WO2Cl2, S dopant on a Cl site in a sheet, dopant: S, 12.5% by DFT-HSE06 => calculated E_LUMO − E_HOMO 1.291 eV, total spin moment ms of the cell 1 Bohr magnetons, maximum atom-resolved spin moment 0.446 Bohr magnetons
As2S5 in C2/c, monoclinic, Sn dopant on an As site, sublattice concentration 1/8 by HSE06+D3(BJ) => calculated E_LUMO − E_HOMO 1.196 eV, total spin moment ms of the cell 1 Bohr magnetons, maximum atom-resolved spin moment 0.248 Bohr magnetons